Simulation summary

Crystal  System  Method  Lowest energy found relative to the nearest pair (charge -1, 4.56 Å apart) [eV]
m-ZrO2  complex formed by Mg at the Zr position and Nb at the Zr position  DFT-r2SCAN  0.24